Simulation summary

With HISS, we obtain for H interstitial in amorphous In-Ga-Zn-O (In:Ga:Zn = 1:3:6) (mean over samples) (remark: a learned potential made the glass; not checked against measurements) an E_CBM − ε(+1/-1) for the lowest-energy site at each q (hydride only at q = -1) of -0.14 eV.